Computed values

According to PBE0-D3(BJ)//ωB97X-D3(BJ), cleavage of the MoSF3–F bond in gas-phase MoSF4 (remark: not checked against measurements) has a bond dissociation energy D_0 of 4.30 eV. At the PBE0-D3(BJ) level, the gas-phase reaction SnH3(NH2) → SnH3 + NH2 shows a length of the Sn-N bond to the dissociating ligand before dissociation of 2.036 Å, a cumulative Wiberg-Mayer bond order of the leaving ligand to the remaining fragment of 0.87, an inverse compliance constant of the breaking bond of 259 N/m, a total Bader charge of the departing ligand in the reactant complex of -0.53 e and an electronic bond dissociation energy without fragment relaxation of 316 kJ mol⁻¹. According to harmonic transition-state theory on r2SCAN+rVV10//rev-vdW-DF2, HCN(ads) → CH(ads) + N(ads) on Si-terminated PtSi(011) (axes b < a < c) (remark: the same calculation in rev-vdW-DF2 missed its lab check on barriers; the surface itself rearranges; a lower minimum than the products' lies just after the saddle; a much lower path may exist) has a log10 of the backward rate constant in site⁻¹ s⁻¹ at 300 °C and unit coverages of 7.2. According to GGA-PBEsol, the Si adatom on Si-terminated fluorite CoSi2(311) (ideal cut, lowest-energy termination) (remark: not checked against measurements; this ideal face wouldn't be stable in equilibrium) has an effective formation energy with chemical potentials set by the stoichiometric bulk crystal at 300 °C of -0.39 eV.